Simulation summary

At the LAK on r2SCAN geometries level, an In atom (bonded to 5 O; 2.95 Å from the defect) at interstitial H (charge +1; as a hydroxyl; nearest metals Zn at 2.4 Å, In at 2.6 Å, Zn at 2.6 Å, Zn at 2.8 Å and In at 2.9 Å) in low-density non-crystalline InGaZnO$_4$ (mass density 5.24 g/cm³) (remark: such values missed their lab check, which had only other elements; a learned potential made the glass) shows a ¹¹⁵In C_Q of 122 MHz.